Simulation summary

DFT-HSE06 run on orthorhombic NaHCl2 (Pnnm), under uniaxial strain of +4.5% in the [010] direction finished: strain averaged over the two transverse directions = -1.309 %